Q: What does r²SCAN give for YAgS2 (Pnma) (remark: without LO-TO splitting)?
A: The highest zone-center phonon is 347 cm⁻¹.

Q: What does HSE06 + spin-orbit coupling give for mobile holes (h⁺) in tetragonal AcOBr (actinium oxybromide) (P4/nmm)?
A: The highest power factor over relaxation time (300 K) is 9.6 ×10¹⁰ W/(m K² s), the highest power factor over relaxation time (600 K) is 25 ×10¹⁰ W/(m K² s) and the highest power factor over relaxation time (900 K) is 40 ×10¹⁰ W/(m K² s).

Task: estimate the r²SCAN result for half-Heusler HfIrSb (temp. 300 K).
Answer: cubic forces at classical thermal displacements percent of harmonic 12, four phonon percent of heat carrying phonons scattering 7 and tunnelling percent of conductivity 0.00

Q: What does r²SCAN give for cubic Ga8As7N (F-43m) (temp. 600 K) (remark: metallic, and in good metals electrons carry most of the heat; the lattice part leaves out scattering by electrons, so may be too high)?
A: The lattice thermal conductivity is 8.2 W/(m K), the isotopically pure lattice thermal conductivity is 8.3 W/(m K), the lattice thermal conductivity in 100 nm grains is 4.9 W/(m K), the lattice thermal diffusivity is 4.3 mm²/s, the isochoric heat capacity is 1.92 MJ/(m³ K) and the heat capacity weighted anharmonic linewidth percent of frequency is 2.1.